Computed values

Within r2SCAN, rhombohedral ZnGeN2 [R-3m, no. 166] (remark: doubtful: it includes the strain energy of another functional's geometry) is found to have a formation enthalpy of 0.10 eV per atom.
Within PET-MAD-S 1.6 (machine-learned potential), monoclinic AlSbP2F2 [P2/m, no. 10] is found to have an average volume per atom of 19.2 A^3/atom.
Within PBEsol, rhombohedral InPb [R-3m, no. 166] is found to have a DOS within ~0.2 eV of E_F of 0.448 states/eV per atom and an average Fermi velocity of 12.19 10⁵ m/s.
Within PBEsol, InBP2 [P-4m2] is found to have a DOS within ~0.2 eV of E_F of 0.024 states/eV per atom, a Hill-averaged shear modulus G_H of 55.68 GPa, a polycrystalline Young's modulus (Hill) of 141.1 GPa, a C11 of 177.5 GPa, a C12 of 39.37 GPa and a C13 of 70.23 GPa.
orthorhombic AlSc6YN8 [Pmm2, no. 25] was studied in PBE, where its a-axis lattice constant equals 3.187 Å, its b-axis length equals 4.562 Å, its c-axis length equals 12.78 Å, its density ρ equals 4.447 g/cm³, its average nearest-neighbour interatomic distance equals 2.225 Å and its minimum first-shell distance around Y equals 2.281 Å.
Within LDA, CoNiGeSi [Pmc21] (+1.8% shear strain between [001] and [100]) is found to have an average nearest-neighbour interatomic distance of 2.260 Å, a minimum first-shell distance around Ni of 2.293 Å and a maximum first-shell bond length around nickel of 2.742 Å.
Within MACE-MPA-0 (machine-learned potential), monoclinic YGaIn2N4 [Pm, no. 6] is found to have a lowest q = 0 optical phonon frequency ν_opt (minus sign if imaginary) of 73.39 cm⁻¹.
α-SnS [Pnma, no. 62] ((100)-plane biaxial strain: +1.2%) was studied in LDA, where its theoretical minimum direct band gap equals 0.720 eV. Experiment gives unstrained SnS (orthorhombic, Pnma) a smallest direct gap of 1.3 eV (bulk).
orthorhombic ZnCa2O3 [Immm, no. 71] ((001)-plane biaxial strain: +1.2%) was studied in PET-OMat-S (machine-learned potential), where its strain energy per atom equals 2.675 meV/atom and its mean in-plane stress σ_∥ (positive = tensile) equals 2.771 GPa.
Within PBE+D3(BJ), Li2TeO3 [C2/c] (-1.2% biaxial strain in the (001) plane) is found to have a strain energy per atom of 1.345 meV/atom and a mean in-plane stress σ_∥ (positive = tensile) of -1.102 GPa.
A sheet of AlVTe4 (+1.6% biaxial strain in its plane) was studied in PBE, where its electron work function equals 5.00 eV.
Within HSE06@PBE, rhombohedral GaBAsP [R3m, no. 160] (+1.5% [1-100] uniaxial strain) is found to have a theoretical energy gap of 1.32 eV.